Formula  Symmetry  Case  Theory  Theoretical band gap [eV]
orthorhombic MoSTe  Imm2  2D sheet, 2L  HSE  1.5
hexagonal Y2Fe3Si  P63/mmc  -  HSE  0.0
Pb2Sn2SSe3  P4mm  (110) surface, 11.9 Å film  sX-LDA  0.8
LiNbOsSn  F-43m  -  GGA-PBEsol  0.3
tetragonal Pb3Sn2SeTe4  I4/mmm  -  HSE  0.3
In8Al  -  slab model of the (100) surface, ~10 Å thick, outermost In replaced by Pb  GAM  0.0
orthorhombic VBiO3 (100)  Pnma  thickness t = 8.4 Å  r²SCAN  0.4
monoclinic Pb6S5Te (100)  C2/m  thickness t = 10.4 Å  sX-LDA  1.0
orthorhombic TiNiP (001)  Pnma  thickness t = 3.4 Å  HSE  0.0
cubic ZrIr2Zn (110)  Fm-3m  thickness t = 4.4 Å  HSE12+SOC  0.0
trigonal TiTa2Mo6 (10-10)  P-31m  thickness t = 13.3 Å  HSE12s  0.0
triclinic Ca2CrN3 (100)  P-1  thickness t = 9.4 Å  revTPSS  0.8